First-principles data

vdW-DF-cx gives A15 Mo3Sn (space group Pm-3n) (+1.6% biaxial strain in the (110) plane) a volume of 16.6 Å³ per atom.
SCAN+rVV10 predicts that Ba₄MgSn (space group P4/mmm) has a density of states within about 0.2 eV of the Fermi level of 0.709 states/eV per atom.
DFT (PBEsol) predicts that Rb₃TeH (space group Pm-3m) has a formation energy of -0.67 eV per atom.
DFT (r2SCAN) predicts that Ga₃B₂NAs₄ (space group R3m) (at the lattice parameters of Ga₃B₂NP₄) has a density of states within about 0.2 eV of the Fermi level of 0.051 states/eV per atom.